TiB2 (P6/mmm), Ge migration by the vacancy mechanism, on Ti's site, paired with a vacancy of Ti by PBEsol on r²SCAN geometries (remark: not checked against measurements; activation energies built on it missed their lab check) → migration barrier within the (001) plane 4.91 eV, upper bound on the migration barrier for three-dimensional diffusion 8.44 eV, highest saddle-point energy for solute jumps, relative to the most stable solute–vacancy pair 4.91 eV
TaN (P-62m), Re migration by the vacancy mechanism, on Ta's site, paired with a vacancy of Ta by RPBE on r²SCAN geometries (remark: not checked against measurements; activation energies built on it missed their lab check) → diffusion barrier along [001] 3.83 eV, upper estimate of the hopping barrier for two-dimensional migration within the (001) plane 5.21 eV, upper bound on the migration barrier for three-dimensional diffusion 5.68 eV, highest saddle-point energy for solute jumps, relative to the most stable solute–vacancy pair 3.11 eV
diffusion of the Ni vacancy along the coincidence interface of NiAl(110) with N-terminated wurtzite AlN(000-1), matched at 8:11 surface cells, rotated by 12.4°, AlN strained by 3.7% and -2.7% by RPBE (remark: the same calculation in r2SCAN missed its lab check; an idealized interface) → diffusion barrier along [001] 2.19 eV, diffusion barrier along [11̄0] 2.19 eV, excess migration barrier over bulk for the easiest direction -0.19 eV, migration barrier in the easiest direction minus the bulk's, plus the segregation energy -1.36 eV
HfB₂ (P6/mmm), silver diffusing by the vacancy mechanism, on Hf's site, paired with a vacancy of Hf by HSE06 on r²SCAN geometries (remark: not checked against measurements; a hybrid on so coarse a k-mesh is unreliable in a metal; activation energies built on it missed their lab check) → migration barrier within the (001) plane 5.22 eV
ZrC (Fm3̄m), interstitial osmium (Osᵢ) diffusion by PBEsol on r²SCAN geometries (remark: not checked against measurements) → migration barrier in all three dimensions 0.82 eV, formation energy of the highest transition state for Os migration, referenced to bulk Os 9.29 eV
NiSi₂ (Fm3̄m), scandium diffusing by the vacancy mechanism, starting from Sc on Ni's site and a vacancy of Ni, whose lowest pair has Sc moved to Si's site by r²SCAN (remark: not checked against measurements; an upper bound; activation energies built on it missed their lab check) → migration barrier in all three dimensions 3.74 eV, highest saddle-point energy for solute jumps, relative to the most stable solute–vacancy pair 1.67 eV
MoP (P6̄m2), interstitial indium (Inᵢ) diffusion by optB86b-vdW on r²SCAN geometries (remark: not checked against measurements) → migration barrier within the (001) plane 2.21 eV, migration barrier in all three dimensions 2.73 eV, formation energy of the highest transition state for In migration, referenced to bulk In 9.86 eV, true interstitial energy above the ground-state configuration on a host lattice site 2.11 eV, migration barrier for purely interstitial diffusion, without occupying a host lattice site 0.61 eV
ZrSi₂ (Cmcm), manganese diffusing by the vacancy mechanism, on Zr's site, paired with a vacancy of Zr, axes c < a < b by RPBE on r²SCAN geometries (remark: not checked against measurements; activation energies built on it missed their lab check) → diffusion barrier along [100] 3.63 eV, upper estimate of the hopping barrier for two-dimensional migration within the (010) plane 3.78 eV, upper bound on the migration barrier for three-dimensional diffusion 4.98 eV, highest saddle-point energy for solute jumps, relative to the most stable solute–vacancy pair 2.14 eV
diffusion of the Si self-interstitial along the coincidence interface of C54 TiSi2(001) with Ti-terminated TiN(111), matched at 7:19 surface cells, rotated by 4.2°, TiN strained by -3.1% and -3.6%, with a the shortest axis and c the longest by RPBE (remark: the same calculation in r2SCAN missed its lab check; an idealized interface; the host has moments that may be an artifact; not relaxed in its magnetic state; may depend on the cell's width; the interface was relaxed in a higher electronic state) → diffusion barrier along [110] 1.16 eV, Em (in-plane, ⊥ [110]) 1.16 eV, excess migration barrier over bulk for the easiest direction 1.08 eV, migration barrier in the easiest direction minus the bulk's, plus the segregation energy -1.26 eV
diffusion of the interstitial F along the Σ5 (310)[001] symmetric tilt grain boundary in fluorite CoSi2 by RPBE (remark: not checked against measurements; some host atoms leave their sites in the lowest form) → diffusion barrier along [001] 1.66 eV, diffusion barrier along [13̄0] 1.66 eV, excess migration barrier over bulk for the easiest direction 0.30 eV, migration barrier in the easiest direction minus the bulk's, plus the segregation energy -1.06 eV
RhAl (Pm3̄m), indium diffusing by the vacancy mechanism, on Al's site, paired with a vacancy of Al by r²SCAN (remark: not checked against measurements; activation energies built on it missed their lab check) → migration barrier in all three dimensions 2.28 eV, highest saddle-point energy for solute jumps, relative to the most stable solute–vacancy pair 2.28 eV
Mo₃Si (Pm3̄n), interstitial aluminum (Alᵢ) diffusion by r²SCAN (remark: not checked against measurements; a lower path may be missing) → migration barrier in all three dimensions 1.45 eV, formation energy of the highest transition state for Al migration, referenced to bulk Al 7.47 eV, migration barrier for purely interstitial diffusion, without occupying a host lattice site 1.41 eV